Calculated properties

2H-AlN, (Zr(Al) + C(N)) complex, charge -1, spin 1/2, about Cs symmetry, nucleus: Zr with 4 N at 2.09 to 2.78 Å and 1 C at 2.14 Å, part of the defect and with the most spin / hybrid DFT (HSE06) (remark: hardly checked against measurements for such a metal; much of the isotropic part may be the PAW potential's error; the isotropic part is numerically unsure by about 3 MHz; the orbital term is left out, and may be large; the isotropic part lacks core polarization) / principal ⁹¹Zr hyperfine value (smallest in size) 28.8 MHz / principal ⁹¹Zr hyperfine value (middle in size) 59.6 MHz / principal ⁹¹Zr hyperfine value (largest in size) 76.3 MHz